Simulation summary

hydrolytic Zr–N bond cleavage with H3O⁺ in acidic aqueous solution (oxidised zirconium nitride surface modelled as a Zr(OH)3-NH2 cluster), 3 more waters included explicitly, 1 mol dm⁻³ etchant, proceeds by hydrolysis | ωB97M-V/SMD//B3LYP-D4 (remark: this method missed its lab check; the change with temperature is unreliable; the metal has fewer neighbors than in many solids, so may react far more easily than its film; the metal may hold too few waters; ωB97M-V's barriers on metals are below measured ones) | ΔG‡ at 80 °C (maximum rise in G from the reactants or any prior minimum) 49.7 kJ mol⁻¹ | lg(k/s⁻¹) per bond from Eyring theory at 80 °C and c(etchant) = 1 mol/L 5.5 | ΔG‡ at 160 °C (maximum rise in G from the reactants or any prior minimum) 50.8 kJ mol⁻¹ | lg(k/s⁻¹) per bond from Eyring theory at 160 °C and c(etchant) = 1 mol/L 6.8
aqueous cleavage of the Si-O bond of Si(OH)3-OGe(OH)3 (a cluster model of SiGe's oxide) by HO2⁻ (keeping its O-O bond), associative pathway, 3 additional explicit waters, etchant concentration 1 mol/L | ωB97M-V/SMD//B3LYP-D4 (remark: this method missed its lab check; the change with temperature is unreliable) | ΔG‡ at 80 °C (maximum rise in G from the reactants or any prior minimum) 55.6 kJ mol⁻¹ | lg(k/s⁻¹) per bond from Eyring theory at 80 °C and c(etchant) = 1 mol/L 4.6